Calculated properties

compound & space group & method & result \\
\hline
SrCa2SnH2 & Cmcm & r²SCAN & electron mass (along c) 0.15 m_e; electron mass (along a) 0.61 m_e; electron mass (along b) 0.72 m_e \\
MnCaSi & #129 & r²SCAN & electron mass (in the ab plane) 0.44 m_e; electron mass (along c) 2.8 m_e \\
TlMoHCl6 & P1 & r²SCAN+U+rVV10 & electron mass (at 15° from [11−1]) 1.1 m_e; electron mass (at 13° from [111]) 2.8 m_e \\
Cr$_3$NiLi$_3$S$_8$ & #166 & r²SCAN & electron mass (in the ab plane) 0.55 m_e; electron mass (along c) 0.92 m_e \\
wurtz-stannite SnMnAg$_2$S$_4$ & - & r²SCAN & electron mass (along c) 0.25 m_e; electron mass (along a) 0.26 m_e; electron mass (along b) 0.30 m_e \\
ordered AlSb$_{0.5}$As$_{0.5}$ & #115 & r²SCAN+rVV10 & electron mass (in the ab plane) 0.21 m_e; electron mass (along c) 0.26 m_e \\
EuBr$_2$ & #164 & r²SCAN+rVV10 & electron mass (in the ab plane) 0.56 m_e; electron mass (along c) 1.3 m_e \\
Sn$_2$NdBaS$_6$ & #26 & r²SCAN & electron mass (along a) 0.24 m_e; electron mass (along c) 0.38 m_e; electron mass (along b) 0.38 m_e \\
C5H5BrCuN3O2 & P21/c & r²SCAN+rVV10 & electron mass (along b) 13 m_e \\
LiMnCr2F8 & Cmm2 & r²SCAN+U & electron mass (along c) 2.9 m_e; electron mass (along a) 8.9 m_e; electron mass (along b) 12 m_e \\
YLiOSe & #129 & r²SCAN & electron mass (in the ab plane) 1.1 m_e; electron mass (along c) 1.1 m_e \\
C$_6$H$_{15}$NO$_8$ & #4 & r²SCAN+rVV10 & electron mass (along b) 3.0 m_e; electron mass (at 10° from the normal to the bc plane) 25 m_e \\
SrHAt & #129 & r²SCAN+rVV10 & electron mass (in the ab plane) 0.51 m_e; electron mass (along c) 0.33 m_e \\
BiSF & P63mc & r²SCAN & electron mass (in the ab plane) 0.40 m_e; electron mass (along c) 3.9 m_e \\
NiK$_4$As$_2$ & #166 & r²SCAN+rVV10 & electron mass (in the ab plane) 2.5 m_e; electron mass (along c) 2.9 m_e \\
NaGdGe2O6 & C2/c & r²SCAN & electron mass (at 6° from c) 0.39 m_e; electron mass (at 6° from the normal to the bc plane) 0.47 m_e; electron mass (along b) 0.52 m_e \\